amorphous InGaZnO4 with a low mass density of 5.53 g cm⁻³, O atom (bonded to 1 In and 2 Ga; 4.00 Å from the defect) at interstitial H (charge +1; as a hydroxyl; nearest metals Zn at 2.5 Å, Ga at 2.5 Å, Zn at 2.5 Å, Ga at 2.7 Å and Zn at 3.0 Å)
functional: LAK on r2SCAN geometries
remark: such values missed their lab check; a learned potential made the glass
quadrupole coupling C_Q of ¹⁷O: 4.48 MHz

a-In–Ga–Zn–O with cation ratio In:Ga:Zn = 2:1:1, O atom (bonded to 3 In; 2.85 Å from the defect) at an O vacancy holding one H (charge +1; as H on metal; the missing O was bonded to 3 In and 1 Zn; nearest metals Zn at 1.9 Å, In at 2.2 Å, In at 2.4 Å, In at 2.6 Å and In at 3.5 Å)
functional: LAK on r2SCAN geometries
remark: such values missed their lab check; a learned potential made the glass
quadrupole coupling C_Q of ¹⁷O: 4.51 MHz

amorphous InZnO_x (In/Zn = 1/3), O atom (bonded to 1 In and 3 Zn; 2.80 Å from the defect) at interstitial H (charge -1; as H on metal; nearest metals In at 2.0 Å, In at 2.1 Å, Zn at 2.4 Å, Zn at 2.6 Å and Zn at 2.7 Å)
functional: r²SCAN
remark: such values missed their lab check; a learned potential made the glass; usually not the lowest form at this charge
quadrupole coupling C_Q of ¹⁷O: -0.89 MHz
field-gradient asymmetry η: 0.86

amorphous In-Ga-Zn oxide (In:Ga:Zn = 1:3:6), O atom (bonded to 3 Zn at 1.86 to 1.92 Å) (the lower in coupling of 2 such), defect-free, quenched sample 1
functional: r2SCAN with semicore states
remark: such values missed their lab check; a learned potential made the glass
quadrupole coupling C_Q of ¹⁷O: 3.58 MHz

a-In–Ga–Zn–O with cation ratio In:Ga:Zn = 4:1:1, O atom (bonded to 1 In, 1 Ga and 1 Zn at 1.85 to 2.15 Å), defect-free, melt-quenched sample 2
functional: HSE06 on r2SCAN geometries
remark: such values missed their lab check; a learned potential made the glass
quadrupole coupling C_Q of ¹⁷O: 4.93 MHz

amorphous In2O3, O atom (bonded to 3 In; 2.29 Å from the defect) at interstitial H (charge +1; as a hydroxyl; nearest metals In at 2.5 Å, In at 2.6 Å, In at 2.7 Å, In at 2.8 Å and In at 3.0 Å)
functional: r²SCAN
remark: such values missed their lab check; a learned potential made the glass
quadrupole coupling C_Q of ¹⁷O: 5.09 MHz
field-gradient asymmetry η: 0.65

a-In–Ga–Zn–O with cation ratio In:Ga:Zn = 4:2:3, O atom (bonded to 2 In and 1 Ga; 2.78 Å from the defect) at interstitial H (charge -1; as H on metal; nearest metals Ga at 1.8 Å, In at 1.8 Å, Zn at 2.5 Å, In at 2.8 Å and Ga at 2.8 Å)
functional: HSE06 on r2SCAN geometries
remark: such values missed their lab check; a learned potential made the glass; usually not the lowest form at this charge
quadrupole coupling C_Q of ¹⁷O: 5.29 MHz

a-In–Ga–Zn–O with cation ratio In:Ga:Zn = 5:1:3, O atom (bonded to 4 In; 2.87 Å from the defect) at an O vacancy holding two H (charge +2; as one H on metal and a hydroxyl; the missing O was bonded to 3 In and 1 Ga; nearest metals Ga at 1.8 Å, In at 2.3 Å, In at 2.3 Å, In at 2.3 Å and In at 3.5 Å)
functional: LAK on r2SCAN geometries
remark: such values missed their lab check; a learned potential made the glass
quadrupole coupling C_Q of ¹⁷O: 2.11 MHz

a-In–Ga–Zn–O with cation ratio In:Ga:Zn = 3:1:2, O atom (bonded to 2 In and 1 Zn; to 3 In and 1 Zn without the defect; 2.50 Å from the defect) at an O vacancy holding one H (charge +1; as H on metal; the missing O was bonded to 3 In; nearest metals In at 2.1 Å, In at 2.2 Å, In at 2.6 Å, Zn at 3.3 Å and Zn at 3.5 Å)
functional: r²SCAN
remark: such values missed their lab check; a learned potential made the glass
quadrupole coupling C_Q of ¹⁷O: 5.75 MHz
field-gradient asymmetry η: 0.25